Simulation summary

When a pair made of hydrogen in an interstitial position and an aluminum vacancy defect in zinc-blende aluminum arsenide [F4̄3m] (charge -2, C3v symmetry, local vibrational mode: the 2nd highest of 2, a bend or wag of H across its bond to As, 2-fold degenerate) is calculated with HSE06 at r2SCAN's lattice, the ω_harm (64-site cell, 1 k-point) is 535 1/cm.